First-principles data

Calculations on Na2GaF5 (Cmcm) with r2SCAN yield a quadrupole coupling size (Ga) of 30.2 MHz and a highest NQR line (Ga) of 15.2 MHz.

With r2SCAN, we obtain for Ca2Pd2Au (Immm) a mean Bader charge (Ca) of 1.39 e, a mean Bader charge (Pd) of -0.92 e and a mean Bader charge (Au) of -0.93 e.

With r²SCAN+rVV10, we obtain for Cu3Ga3Te4Se2 (C2) an elastic constant (C44) of 39.9 GPa, an elastic constant (C55) of 37.1 GPa, an elastic constant (C66) of 39.8 GPa, an elastic constant (C15) of -6.5 GPa, an elastic constant (C25) of 0.4 GPa and an elastic constant (C35) of 5.8 GPa.

Calculations on Ti2NbV (F-43m) with r2SCAN yield a nearest neighbours (Ti–Nb) of 2.81 Å, a nearest neighbours (Ti–Ti) of 2.81 Å and a nearest neighbours (Ti–V) of 2.81 Å.

Calculations on ordered Rb1.5Li0.5CuCl4 (C2/m) with HSE06 yield a calculated band gap of 2.19 eV.

Calculations on EuBr2·H2O (Pnma) with HSE06 yield a calculated least direct gap of 3.47 eV.

Calculations on Cs2Ca3Br8 (C2/m) with r²SCAN+rVV10 yield a mean Bader charge (Cs) of 0.86 e, a mean Bader charge (Ca) of 1.57 e and a mean Bader charge (Br) of -0.80 e.

Calculations on Ce2Ti2O5S2 (I4/mmm) with HSE06 yield a sizes of the largest moments within atomic spheres (Ce) of 0.95 μB.